Simulation summary

formula, case, method, remark, result
β-Si3N4(0001) with OH and NH coverages of 6.0 and 6.0 nm⁻², "etch step (*N)2(*NH)Si(OH) + HCl(g) → (*N)2SiCl(OH)···*NH2 (HCl adding across the Si-N back bond (to *NH)), cell area 1.50 nm²", HSE06-D3(BJ)//r²SCAN+rVV10, "not checked against measurements; the surface is metastable, as it has a lower form", ΔE_ads prior to reaction (< 0 when bound) -0.36 eV; E(product) − E(separated reactants) at the best site found 1.16 eV
"IrSi(011) (axes b < a < c), Si-terminated, with an atomic P adlayer", supercell area of 1.57 nm², rev-vdW-DF2, not checked against measurements; the surface itself rearranges, mean energy of formation per adsorbate from PH3(g) and H2(g) at 16.5 per nm² -0.53 eV
w-aluminum nitride, "Si_{i}, +4 charge state, 1 × 10²⁰ defects per cm³, excluding phonon scattering by free carriers", r²SCAN + T-matrix and Boltzmann transport, "this method missed its lab check on dopants that give free carriers; the defect's scattering is probably a little low; rough, as an atom is too loosely held to be harmonic", lattice thermal conductivity perpendicular to the c axis at 300 K 111 W/mK; κ_L ∥ c at 300 K 99.8 W/mK
SbOF⁻ formation by electron attachment to gas-phase SbO2F with loss of a neutral oxygen atom, -, B2GP-PLYP-D3(BJ)//ωB97X-D3(BJ), not checked against measurements, minimum energy thermochemically required for the reaction at 0 K 0.46 eV